compound, system, theory, remark, result
reaction Mo(CH2CHCH2)Cp(CO)2* → Mo(CH2CCH2)Cp(CO)2* + H* on Mo(321) precovered with 1.8 CH2CHCH2 per nm², 1.67 nm² cell, optB88-vdW//rev-vdW-DF2, "the same calculation in rev-vdW-DF2 missed its lab check on clean surfaces' barriers; the layer rearranges into a higher form than its reference, and a lower one may exist; an adsorbate's ring lies on the surface, and has nearly left its metal; the search may have missed a lower arrangement of the layer", activation barrier from the adsorbed reactant 1.03 eV
dissociation of adsorbed CCO into adsorbed C2 and O on CHC-precovered Rh(111) (3.0 CHC per nm²), 1.01 nm² cell, optB88-vdW//rev-vdW-DF2, the same calculation in rev-vdW-DF2 missed its lab check on clean surfaces' barriers, "activation barrier from the adsorbed reactant 2.78 eV; reverse activation barrier from the separately adsorbed products 1.51 eV; energy of the transition state less that on the clean surface, both relative to the gas 0.17 eV"
dissociation of adsorbed CH₃OH into adsorbed CH₃ and OH on the Al-terminated Ni₂Al₃(10-11) surface, -, RPBE//rev-vdW-DF2, -, activation barrier from the adsorbed reactant 0.93 eV; energy of the transition state relative to the gas-phase reactant 0.47 eV
the reaction Ru(tmm)(CO)3* → Ru(tmm)(CO)2* + CO* on Ru(10-15) precovered with 8.9 CO per nm², "1.69 nm² cell, tmm: trimethylenemethane", optB88-vdW//rev-vdW-DF2, the same calculation in rev-vdW-DF2 missed its lab check on clean surfaces' barriers; an adsorbed state may be short-lived, activation barrier from the adsorbed reactant 0.13 eV
surface dissociation step NH₂* + * → NH* + H* on Al/Ru-terminated RuAl(110), -, r2SCAN+rVV10//rev-vdW-DF2, the same calculation in rev-vdW-DF2 missed its lab check; the slab's lower magnetic state isn't used, activation barrier from the adsorbed reactant 0.74 eV
reaction Ir(EtCp)(cod)* → Ir(EtCp)* + cod* on Ir(111) precovered with 0.6 (EtCp) per nm², "1.61 nm² cell, cod: 1,5-cyclooctadiene", optB88-vdW//rev-vdW-DF2, "the same calculation in rev-vdW-DF2 missed its lab check on clean surfaces' barriers; a lower path, on which other bonds change too, may exist; DFT didn't follow the whole path", activation barrier from the adsorbed reactant 1.87 eV; energy of the transition state relative to the gas-phase reactant 0.38 eV